r2SCAN meta-GGA gives Ca₅SrS₆ in C2/m, monoclinic an enthalpy of formation of -2.5 eV/atom. rMS-RPBEl gives Ba₄SbCl₅ in Immm, orthorhombic an enthalpy of formation of -2.2 eV/atom. MS2 gives Ti2AlSi in P4/mmm (remark: doubtful: it includes the strain energy of another functional's geometry) an enthalpy of formation of -0.5 eV/atom. PET-OMat-S (machine-learned potential) predicts that K2NaRbAg2Bi2 in Pm has an enthalpy of formation of -0.3 eV/atom. r2SCAN+D3(BJ) gives Si₂STeSe₂ in Cm, monoclinic an enthalpy of formation of -0.4 eV/atom. MACE-MPA-0+D3(BJ) (machine-learned potential) predicts that InPS₃ in Cmc2₁, orthorhombic has an enthalpy of formation of -0.4 eV/atom. PET-MAD-S 1.6 (machine-learned potential) predicts that In₂LiIr in Fm3̄m, cubic has an enthalpy of formation of -0.4 eV/atom. r2SCAN meta-GGA gives Zn₂Ba₃P₄ in C2/m, monoclinic an enthalpy of formation of -1.0 eV/atom. MS1 predicts that SnGaZn₂Cd₄La₂ in C222, orthorhombic has an enthalpy of formation of -0.4 eV/atom. HSE06 hybrid DFT gives Cd₃HgMg₂S₃Te₃ in P31m, trigonal an enthalpy of formation of -0.8 eV/atom. r2SCAN meta-GGA gives CdCaGe in P4/nmm, tetragonal an enthalpy of formation of -0.5 eV/atom. r2SCAN meta-GGA gives YKSSe in R3m, rhombohedral an enthalpy of formation of -2.1 eV/atom. RPA@r2SCAN gives NiIrV in P6₃/mmc, hexagonal an enthalpy of formation of -0.3 eV/atom. PET-OMat-S (machine-learned potential) gives LiCu2VSe2S2 in P2 an enthalpy of formation of -0.7 eV/atom. r2SCAN meta-GGA gives GaCd₂NaSe₃S in Cm, monoclinic an enthalpy of formation of -0.9 eV/atom. GGA-PBEsol gives Cu2TiP2 in P-3m1 an enthalpy of formation of -0.6 eV/atom. r2SCAN meta-GGA predicts that Be₄HgS₂Te₃ in R3m, rhombohedral has an enthalpy of formation of -0.5 eV/atom. HSE06 hybrid DFT gives InGaN2 in Cm an enthalpy of formation of -0.2 eV/atom. GGA-PBEsol predicts that InGa5AlSb7 in R3m has an enthalpy of formation of -0.1 eV/atom. AM05 predicts that SnZr₃ in Pmmn, orthorhombic (remark: doubtful: it includes the strain energy of another functional's geometry) has an enthalpy of formation of -0.4 eV/atom. HSE06 hybrid DFT predicts that AlCu₂Ti in Fm3̄m, cubic has an enthalpy of formation of -0.3 eV/atom. PET-OMat-S (machine-learned potential) predicts that SnNi₂Sc₂ in Cmmm, orthorhombic has an enthalpy of formation of -0.6 eV/atom. HSE06 hybrid DFT gives AlGa₂BP₄ in P3m1, trigonal an enthalpy of formation of -0.3 eV/atom. GGA-PBEsol predicts that In₃As₂N in I4̄m2, tetragonal has an enthalpy of formation of 0.0 eV/atom. optB88-vdW gives Ge6SiC in P3m1 an enthalpy of formation of 0.4 eV/atom. OFR2 predicts that Cu₄BaAs₂ in R3̄m, rhombohedral has an enthalpy of formation of -0.4 eV/atom. vdW-DF2 gives Pd₅Sr in P6/mmm, hexagonal an enthalpy of formation of -0.5 eV/atom. r2SCAN meta-GGA predicts that Sr₂CsSbO in P4/mmm, tetragonal has an enthalpy of formation of -1.5 eV/atom. HSE06+D3(BJ) gives Hf₃TiSSe₇ in P3m1, trigonal an enthalpy of formation of -1.5 eV/atom. r2SCAN+D3(BJ)-ATM predicts that BaSb₂B₂O₇ in R32, rhombohedral (remark: doubtful: it includes the strain energy of another functional's geometry) has an enthalpy of formation of -2.3 eV/atom. DFT-LDA predicts that BeHgZn2Te4 in P-4m2 (remark: doubtful: it includes the strain energy of another functional's geometry) has an enthalpy of formation of -0.3 eV/atom. SCAN predicts that Cd6S2Te3Se in P1 (remark: doubtful: it includes the strain energy of another functional's geometry) has an enthalpy of formation of -0.6 eV/atom.